At the PBEsol on HSE06 geometries level, an Ag dopant on a Mg site (AgMg) in periclase (MgO) (charge +1, spin 1, about Oh symmetry, nucleus: Mg with 6 O at 2.08 to 2.13 Å, 3.01 Å from the atom with the most spin, mean of 12 alike) (remark: the isotropic part lacks core polarization) shows an isotropic part of the ²⁵Mg hyperfine tensor of 0.51 MHz and an axial component b of the ²⁵Mg hyperfine tensor (A_∥ = A_iso + 2b) of -0.09 MHz.